| Compound | System | Method | Remark | ²⁷Al CQ [MHz] | Spin density integrated over the atom's Voronoi cell [electrons] |
|---|---|---|---|---|---|
| corundum (Al2O3) | point defect As_Al, charge -1, spin 1/2, about C3 symmetry, nucleus: Al with 6 O at 1.85 to 1.99 Å, 4.63 Å from the atom with the most spin, mean of 3 alike | DD-PBE0 on HSE06 geometries | - | 2.58 | 0.001 |
| wurtzite AlN | point defect C_N, charge +2, spin 1/2, about Cs symmetry, nucleus: Al with 4 N at 1.88 to 1.91 Å, 4.96 Å from the atom with the most spin, mean of 2 alike | r2SCAN on HSE06 geometries | this charge is never the stable one; the ground state is unsure | -2.25 | 0.005 |